- In4AlGaN6 (space group #6), +2% uniaxial strain along [100]: PET-OMat-S (machine-learned potential) cell volume per atom 14.4 Å³ per atom
- ZnCd<sub>2</sub>Se<sub>3</sub> (space group Imm2): PET-OMat-S (machine-learned potential) cell volume per atom 27.7 Å³ per atom
- BaSrAg2SbAs (space group C2/m): r²SCAN cell volume per atom 28.2 Å³ per atom
- Ag<sub>4</sub>PdSr (space group F-43m): optB86b-vdW cell volume per atom 19.9 Å³ per atom
- AlBP<sub>2</sub> (space group P-4m2): r2SCAN+D3(BJ) cell volume per atom 15.6 Å³ per atom
- SrCaSe6 (space group P-4): LDA cell volume per atom 22.9 Å³ per atom
- CdSn3Te4 (space group P4/mmm): LDA cell volume per atom 29.4 Å³ per atom
- Ag2CuCoSr4N2 (space group I4/mmm): HISS cell volume per atom 22.0 Å³ per atom
- BiSrBaSbO<sub>6</sub> (space group R3): PBEsol cell volume per atom 15.2 Å³ per atom
- NiPtSe<sub>4</sub> (space group P2/m): HSE06+D3(BJ) cell volume per atom 18.0 Å³ per atom
- CoFe<sub>2</sub> (space group P-3m1), ε<sub>biax</sub> = -3% in the (0001) plane: r²SCAN cell volume per atom 11.0 Å³ per atom
- ordered ZnS<sub>0.6</sub>Te<sub>0.4</sub> (space group C2), under uniaxial strain of -1.5% in the [010] direction: PET-OMat-S (machine-learned potential) cell volume per atom 23.5 Å³ per atom
- GeSiO4 (space group P2221): HSE06 cell volume per atom 15.8 Å³ per atom
- CoFe<sub>2</sub>Ge (space group P4/mmm), ε<sub>biax</sub> = -1% in the (100) plane: r2SCAN+rVV10 cell volume per atom 12.0 Å³ per atom
- CaBO<sub>3</sub> (space group P1): r²SCAN cell volume per atom 11.9 Å³ per atom
- In<sub>2</sub>Hf<sub>2</sub>N (space group R-3m), under an applied pressure of 12 GPa: HSE06 cell volume per atom 17.2 Å³ per atom